Calculated properties

monolayer SnO stacked on monolayer HfS3 by r2SCAN+rVV10 with HSE06 band edges (remark: this method failed a lab check: barrier for holes) -> valence-band edge of HfS3 above that of SnO -0.425 eV
monolayer MgBr2 stacked on monolayer GaS by r2SCAN+rVV10 with HSE06 band edges (remark: this method failed a lab check: barrier for holes) -> valence-band edge of GaS above that of MgBr2 1.25 eV
monolayer Bi2Te2Se stacked on monolayer GeI2 by r2SCAN+rVV10 with HSE06 band edges (remark: this method failed a lab check: barrier for holes) -> valence-band edge of GeI2 above that of Bi2Te2Se -0.623 eV
monolayer PtSTe stacked on monolayer MoTe2 by r2SCAN+rVV10 with HSE06 band edges (remark: this method failed a lab check: barrier for holes) -> valence-band edge of MoTe2 above that of PtSTe -0.0892 eV
monolayer SiH stacked on monolayer GeH by r2SCAN+rVV10 with HSE06 band edges (remark: this method failed a lab check: barrier for holes) -> valence-band edge of GeH above that of SiH 0.446 eV
PdS2 on WTeS by r2SCAN+rVV10 with HSE06 band edges (remark: this method failed a lab check: barrier for holes) -> valence-band edge of WTeS above that of PdS2 0.186 eV
monolayer MoSTe stacked on monolayer InSe by r2SCAN+rVV10 with HSE06 band edges (remark: this method failed a lab check: barrier for holes) -> valence-band edge of InSe above that of MoSTe -1.65 eV
monolayer In2Se3-tet stacked on monolayer WSi2N4 by r2SCAN+rVV10 with HSE06 band edges (remark: this method failed a lab check: barrier for holes) -> valence-band edge of WSi2N4 above that of In2Se3-tet -0.211 eV